Calculated properties

r2SCAN predicts that a Ga atom (neighbours O at 1.80, 1.83, 1.88 and 1.89 Å; nearest metal Ga at 3.05 Å; 4.66 Å from the defect) at an O vacancy (charge +1; the missing O was bonded to 3 Ga; nearest metals Ga at 1.8 Å, Ga at 1.8 Å, Ga at 2.1 Å, Ga at 3.6 Å and Ga at 3.7 Å) in a-In-Ga-O (cation ratio In:Ga = 1:5) (remark: a learned potential made the glass; this form is never the stable one in HSE06) has an integrated s spin density within the atom's PAW sphere of 0.005 electrons, an on-site p spin magnetisation within the PAW radius of 0.003 electrons and a d component of the site-projected spin magnetisation (PAW sphere) of 0.001 electrons.
r2SCAN gives an O atom (neighbours Ga at 1.83 Å (which has 4 O), Zn at 1.97 Å (3 O), In at 2.13 Å (5 O); 3.14 Å from the defect) at an O vacancy (charge +1; the missing O was bonded to 1 In, 1 Ga and 1 Zn; nearest metals Ga at 1.5 Å, Zn at 2.0 Å, In at 2.4 Å, Zn at 3.0 Å and In at 3.6 Å) in low-density amorphous InGaZnO<sub>4</sub> (5.24 g/cm³) (remark: a learned potential made the glass; this form is never the stable one in HSE06) an integrated s spin density within the atom's PAW sphere of 0.007 electrons and an on-site p spin magnetisation within the PAW radius of 0.066 electrons.
HSE06 on r²SCAN geometries gives an O atom (neighbours Ga at 1.86 Å (which has 4 O), In at 2.10 Å (5 O), In at 2.11 Å (4 O); 3.51 Å from the defect) at an O vacancy (charge +1; the missing O was bonded to 1 In, 1 Ga and 2 Zn; nearest metals Zn at 1.8 Å, In at 2.0 Å, Zn at 2.3 Å, Ga at 2.5 Å and Zn at 3.2 Å) in amorphous InGaZnO_x (In/Ga/Zn molar ratio 1/1/2) (remark: a learned potential made the glass; it may ionize in a larger cell; this form is never the stable one in HSE06) an integrated s spin density within the atom's PAW sphere of 0.008 electrons and an on-site p spin magnetisation within the PAW radius of 0.044 electrons.
LAK on r²SCAN geometries predicts that an In atom (neighbours O at 2.00, 2.06, 2.07, 2.19 and 2.64 Å; nearest metal Ga at 3.27 Å; 4.62 Å from the defect) at an O vacancy holding two H (charge +1; as H2; the missing O was bonded to 1 In and 2 Ga; nearest metals Ga at 2.1 Å, In at 2.5 Å, Ga at 2.6 Å, Ga at 2.9 Å and Ga at 3.4 Å) in amorphous InGaZnO_x (In/Ga/Zn molar ratio 1/4/1) (remark: a learned potential made the glass; this form is never the stable one in HSE06) has an integrated s spin density within the atom's PAW sphere of 0.003 electrons, an on-site p spin magnetisation within the PAW radius of 0.001 electrons and a d component of the site-projected spin magnetisation (PAW sphere) of 0.000 electrons.